{"compound": "ZrPI", "space_group": "P3m1, no. 156", "method": "PBE+D3(BJ)", "harmonic mean of the directional hole effective masses [m0]": 0.989, "VRH shear modulus G [GPa]": 24.13, "modulus of elasticity (Hill average) [GPa]": 58.03, "elastic constant C11 [GPa]": 94.20, "elastic constant C12 [GPa]": 20.61}
{"compound": "HfSnTe₄", "space_group": "I4̄, no. 82", "system": "+1.2% (001) biaxial strain", "method": "optB88-vdW", "harmonic mean of the directional hole effective masses [m0]": 0.517}
{"compound": "AuCuIn2O4", "space_group": "C2/m", "method": "vdW-DF", "remark": "doubtful", "harmonic mean of the directional hole effective masses [m0]": 0.958}
{"compound": "InGa₂Al₅N₈", "space_group": "P4̄2m, no. 111", "system": "-1% (001) biaxial strain", "method": "PBE", "remark": "doubtful", "harmonic mean of the directional hole effective masses [m0]": 0.561}